First-principles data

Formula & Space group & Functional & Result \\
\hline
HfCo6Si4 & P-6m2 & DFT (r2SCAN) & occupation n_5d per Hf atom 3.1; occupied Hf 5d band center relative to the Fermi level -3.15 eV; occupation n_3d per Co atom 8.0; occupied Co 3d band center relative to the Fermi level -2.11 eV; occupation n_3p per Si atom 3.0; occupied Si 3p band center relative to the Fermi level -4.53 eV \\
trigonal DyErAg₂O₄ & P3̄m1 & DFT (r2SCAN) & ΔH_f -2.52 eV atom⁻¹ \\
orthorhombic Y₂TeS₂ & Immm & r2SCAN+rVV10 & conduction-band density-of-states effective mass 0.74 m₀; effective conduction band density of states (300 K) 1.6e+19 cm^-3; spacing of the two lowest CBs 0.45 eV; valence-band hole effective mass 0.79 m₀; density-of-states mass m_d* for holes 1.1 m₀; hole effective density of states (Nv) at 300 K 2.7e+19 cm^-3 \\
tetragonal Rh₂IrO₆ & P4₂/mnm & DFT (r2SCAN) & magnetic moment 0.06 μ_B/atom \\
monoclinic C₁₀H₁₄ClNO₃ & P2₁ & r2SCAN+rVV10 & mean C Bader volume 9.4 Å³; mean H Bader volume 5.2 Å³; mean O Bader volume 16.8 Å³; mean N Bader volume 12.3 Å³; mean Cl Bader volume 32.9 Å³ \\
hexagonal Y₂CoSi₃ & P6/mmm & DFT (r2SCAN) & N(E_F) 0.47 per eV per atom \\
orthorhombic Pt₆Zn₅Ge & Immm & DFT (r2SCAN) & average QTAIM charge of Pt -0.69 e; average QTAIM charge of Zn 0.69 e; average QTAIM charge of Ge 0.74 e \\
rhombohedral Na₄Sm₃TmS₈ & R3̄m & DFT (r2SCAN) & m_h (∥ ab) 1.1 m₀; effective mass of holes in the c direction 1.5 m₀ \\
triclinic C₈H₅CuN₇O₂ & P1̄ & r2SCAN+rVV10 & density-of-states mass m_d* for holes 12 m₀; hole effective density of states (Nv) at 300 K 1e+21 cm^-3; energy separation to the next valence band of the same spin 0.16 eV; energy distance to the opposite-spin VBM 0.00 eV \\
tetragonal Rh₄IrGa₅ & P4/mmm & DFT (r2SCAN) & unscreened plasma frequency 4.75 eV; rms electron group velocity at E_F 6.22 ×10⁵ m/s; bulk resistivity × electron mean free path 16.2 ×10⁻¹⁶ Ω m²; minimum unscreened plasma frequency 4.47 eV; largest principal plasma frequency 4.89 eV; product of bulk resistivity and mean free path (ρ_0λ) along the optimal axis 15.1 ×10⁻¹⁶ Ω m² \\
monoclinic La₂NiGaO₆ & C2/m & r2SCAN+U & hole effective density of states (Nv) at 300 K 1.9e+19 cm^-3; energy separation to the next valence band of the same spin 0.81 eV; energy distance to the opposite-spin VBM 0.81 eV \\
tetragonal W₂AlSi & P4mm & DFT (r2SCAN) & mean W Bader volume 18.4 Å³; mean Al Bader volume 5.8 Å³; mean Si Bader volume 15.6 Å³ \\
Ti5Ga2Sb & I4/mcm & DFT (r2SCAN) & occupation n_3d per Ti atom 2.9; occupied Ti 3d band center relative to the Fermi level -1.32 eV; occupation n_4s per Ga atom 1.2; occupied Ga 4s band center relative to the Fermi level -6.69 eV; occupation n_4p per Ga atom 2.6; occupied Ga 4p band center relative to the Fermi level -2.43 eV \\
tetragonal BaPd₂GaSb & P4/nmm & DFT (r2SCAN) & Ba 5d projected DOS at the Fermi level (states/eV per Ba atom) 0.58; Pd 4d projected DOS at the Fermi level (states/eV per Pd atom) 0.35; Ga 4s projected DOS at the Fermi level (states/eV per Ga atom) 0.042; Ga 4p projected DOS at the Fermi level (states/eV per Ga atom) 0.55; Sb 5s projected DOS at the Fermi level (states/eV per Sb atom) 0.043; Sb 5p projected DOS at the Fermi level (states/eV per Sb atom) 0.74 \\
CuVP2S6 & P1 & r2SCAN+rVV10 & C44 9.9 GPa; C55 9.4 GPa; C66 40.2 GPa; C14 0.3 GPa; C15 -0.9 GPa; C16 3.2 GPa \\
monoclinic Ta₂Ru₂SbAs & Pm & DFT (r2SCAN) & C46 7.3 GPa \\
hexagonal Pt₂GaSb & P6̄m2 & DFT (r2SCAN) & N(E_F) including spin-orbit coupling 0.36 per eV per atom \\
tetragonal Ca₂ZrIr₄Ge₃ & P4̄m2 & DFT (r2SCAN) & average QTAIM charge of Ca 1.43 e; average QTAIM charge of Zr 1.62 e; average QTAIM charge of Ir -1.23 e; average QTAIM charge of Ge 0.15 e \\
rhombohedral Sr₂YbPaO₆ & R3̄m & DFT (r2SCAN) & absolute value of eQV_zz/h at the oxygen nucleus 1.54 MHz; highest zero-field quadrupole resonance frequency of the O nuclei 0.458 MHz \\
Sn2SiS4 & P21/c & r2SCAN+rVV10 shifted to the HSE06 gap & refractive index along the b axis at 589 nm 2.94; n (λ = 589 nm, E at 8° to a) 2.95; 589 nm index of refraction with vibration direction nearly normal to (001) 3.11 \\
Ca2CdNpO6 & R3 & r2SCAN+U & electric field gradient V_zz at Cd 2.54 ×10²¹ V/m²; η of the EFG at Cd 0.00 \\
triclinic C₁₉H₁₆O₂ & P1̄ & r2SCAN+rVV10 & m_e* 4.90 m₀ \\
hexagonal HfSb & P6₃/mmc & DFT (r2SCAN) & reflectance at 450 nm 44 %; reflectance at 550 nm 41 %; reflectance at 633 nm 41 %; reflectance at 650 nm 41 % \\
VRh5Zn4 & P4/mmm & DFT (r2SCAN) & CIE 1976 lightness 78; CIELAB a* 1; CIELAB b* (+ yellow, − blue) 0.00; C* 1 \\